Simulation summary

[r2SCAN] amorphous indium-gallium-zinc oxide with a cation ratio of In:Ga:Zn = 4:1:1 (remark: a learned potential made the glass): share of Ga atoms with coordination number 4 = 55 %, share of Ga atoms with coordination number 5 = 39 %, share of Ga atoms with coordination number 6 = 6 %
[r2SCAN] amorphous indium-gallium-zinc oxide with a cation ratio of In:Ga:Zn = 4:2:3 (remark: a learned potential made the glass): share of Ga atoms with coordination number 4 = 70 %, share of Ga atoms with coordination number 5 = 29 %, share of Ga atoms with coordination number 6 = 1 %